DFT results

Calculations on a Mg_i center in triclinic ordered Hf0.5Zr0.5O2 (#2) (chemically ordered alloy) with DFT (r2SCAN) yield a distance from the Mg atom to its nearest neighbour, O (charge +1) of 1.92 Å.